HSE06 hybrid DFT run on orthorhombic Ta6W5Ru (space group Immm) (remark: doubtful: it includes the strain energy of another functional's geometry) finished: formation enthalpy = -0.2 eV per atom
MACE-MPA-0 (machine-learned potential) run on orthorhombic Nb5Fe (space group Cmmm) finished: formation enthalpy = 0.0 eV per atom
SevenNet-l3i5 (machine-learned potential) run on tetragonal Zr2TaNb2VN2 (space group I4mm) finished: formation enthalpy = -0.8 eV per atom
r²SCAN+SOC run on tetragonal NaAcPb2S4 (space group I4/mmm) (remark: doubtful: it includes the strain energy of another functional's geometry) finished: formation enthalpy = -1.4 eV per atom